DFT results

| Compound | Case | Theory | Remark | Formation energy per atom [eV per atom] |
|---|---|---|---|---|
| 1T'-molybdenum ditelluride | isolated sheet, 1L nanosheet | LDA | doubtful: it includes the strain energy of another functional's geometry | -0.2 |